Computed values

## cubic Cu$_{3}$Mg$_{3}$P$_{4}$ (P$\bar{4}$3m), keeping the Mg$_{3}$Cu$_{3}$As$_{4}$ lattice
DFT (PBEsol) results
electronic DOS in a window of about ±0.2 eV centered on the Fermi energy: 0.536 states/eV per atom

## tetragonal MnNiSc$_{2}$ (P4/mmm)
DFT (PBEsol) results
electronic DOS in a window of about ±0.2 eV centered on the Fermi energy: 0.962 states/eV per atom
mean Fermi velocity ⟨v$_{F}$⟩: 2.910 10⁵ m/s
electron spin polarization in an energy window around E$_{F}$: -46.01 %
arithmetic mean of the Voigt and Reuss shear moduli: 48.71 GPa
polycrystalline Young's modulus (Hill): 123.8 GPa
elastic constant C$_{11}$: 167.7 GPa

## tetragonal AlW$_{4}$ (I4/m)
HISS results
electronic DOS in a window of about ±0.2 eV centered on the Fermi energy: 0.324 states/eV per atom

## tetragonal Ni$_{5}$PbSi (P4/mmm)
HSE06 hybrid DFT results
electronic DOS in a window of about ±0.2 eV centered on the Fermi energy: 0.136 states/eV per atom

## tetragonal AlCuOSe (P4/nmm), at 0.5 gigapascals
rev-vdW-DF2 results
electronic DOS in a window of about ±0.2 eV centered on the Fermi energy: 0.254 states/eV per atom

## trigonal Al$_{2}$CaCd$_{2}$Mg (P$\bar{3}$m1), keeping the CaMgZn$_{2}$Al$_{2}$ lattice
r2SCAN meta-GGA results
electronic DOS in a window of about ±0.2 eV centered on the Fermi energy: 0.305 states/eV per atom

## monoclinic HfMo$_{2}$N$_{2}$Ti (Pm), +6.75% shear deformation between [001] and [010]
HSEsol results
electronic DOS in a window of about ±0.2 eV centered on the Fermi energy: 0.334 states/eV per atom

## rhombohedral N$_{3}$Y$_{4}$ (R$\bar{3}$m), at 16 gigapascals
mTASK results
remark: doubtful: the average over energy may be far from the value at the Fermi level itself, and can even change the other way
electronic DOS in a window of about ±0.2 eV centered on the Fermi energy: 0.221 states/eV per atom

## tetragonal Al$_{4}$Co$_{3}$Pt (P4/mmm)
r2SCAN+rVV10 results
electronic DOS in a window of about ±0.2 eV centered on the Fermi energy: 0.287 states/eV per atom

## tetragonal Hf$_{3}$Pb$_{2}$ (P4/mbm)
MS-B86bl results
electronic DOS in a window of about ±0.2 eV centered on the Fermi energy: 0.731 states/eV per atom

## NiAs-type titanium(II) telluride, at 1.5 gigapascals
DFT (PBEsol) results
electronic DOS in a window of about ±0.2 eV centered on the Fermi energy: 0.609 states/eV per atom
mean Fermi velocity ⟨v$_{F}$⟩: 2.153 10⁵ m/s

## Rh5Sn3 (Cmmm), -2.4% biaxial strain in the (001) plane
HLE17 results
electronic DOS in a window of about ±0.2 eV centered on the Fermi energy: 0.699 states/eV per atom

## orthorhombic CrNiW (Imma), ε$_{biax}$ = +1% in the (010) plane
r2SCAN meta-GGA results
electronic DOS in a window of about ±0.2 eV centered on the Fermi energy: 1.107 states/eV per atom
strain energy per atom: 3.077 meV atom⁻¹
average in-plane normal stress (+ tensile, − compressive): 4.009 GPa

## orthorhombic GeLuSi (Cmcm)
DFT (PBEsol) results
electronic DOS in a window of about ±0.2 eV centered on the Fermi energy: 0.358 states/eV per atom
arithmetic mean of the Voigt and Reuss shear moduli: 63.53 GPa
polycrystalline Young's modulus (Hill): 153.6 GPa
VRH Poisson's ratio: 0.209
polycrystalline longitudinal sound velocity: 4.580 km s⁻¹
S-wave velocity of the polycrystalline material: 2.779 km s⁻¹

## In2AlP3 (C2/m), +2.25% biaxial strain in the (001) plane, other dimensions held
DFT-LDA results
electronic DOS in a window of about ±0.2 eV centered on the Fermi energy: 0.332 states/eV per atom

## tetragonal Ir$_{3}$Y$_{2}$Zr (P4/mmm)
DFT (PBEsol) results
electronic DOS in a window of about ±0.2 eV centered on the Fermi energy: 0.485 states/eV per atom

## monoclinic Ge$_{2}$La$_{3}$Sn$_{4}$ (C2/m), keeping the La$_{3}$Al$_{4}$Ge$_{2}$ lattice
DFT (PBEsol) results
electronic DOS in a window of about ±0.2 eV centered on the Fermi energy: 0.609 states/eV per atom

## orthorhombic perovskite strontium molybdenum trioxide (Imma)
HSE12+SOC results
remark: doubtful
electronic DOS in a window of about ±0.2 eV centered on the Fermi energy: 0.329 states/eV per atom

## rhombohedral Hf$_{2}$MgPt$_{4}$Zn (R$\bar{3}$m)
HSE06 hybrid DFT results
electronic DOS in a window of about ±0.2 eV centered on the Fermi energy: 0.395 states/eV per atom

## tetragonal Ti$_{4}$W$_{5}$ (I4/mmm)
DFT (PBEsol) results
electronic DOS in a window of about ±0.2 eV centered on the Fermi energy: 1.261 states/eV per atom
arithmetic mean of the Voigt and Reuss shear moduli: 61.34 GPa
polycrystalline Young's modulus (Hill): 167.4 GPa
elastic constant C$_{11}$: 295.9 GPa
elastic constant C$_{12}$: 156.1 GPa
elastic constant C$_{13}$: 158.7 GPa

## cubic In$_{7}$Te (Fm$\bar{3}$m), [110] axis strained uniaxially by +1.5%
r2SCAN meta-GGA results
remark: doubtful: the k-mesh, or the interpolation on it, may be too coarse
electronic DOS in a window of about ±0.2 eV centered on the Fermi energy: 0.354 states/eV per atom
strain energy per atom: 0.403 meV atom⁻¹
uniaxial tensile stress (negative in compression): 0.430 GPa

## trigonal SeSiTa$_{2}$Te (P3m1), uniaxial ε_[1$\bar{1}$00] = +2%, ε$_{⊥}$ = 0
DFT-LDA results
electronic DOS in a window of about ±0.2 eV centered on the Fermi energy: 0.286 states/eV per atom

## monoclinic AsHgSn (C2)
DFT (PBEsol) results
electronic DOS in a window of about ±0.2 eV centered on the Fermi energy: 0.393 states/eV per atom

## tetragonal CdCoLa$_{2}$Mg (P4/mmm)
HSE06 hybrid DFT results
electronic DOS in a window of about ±0.2 eV centered on the Fermi energy: 0.563 states/eV per atom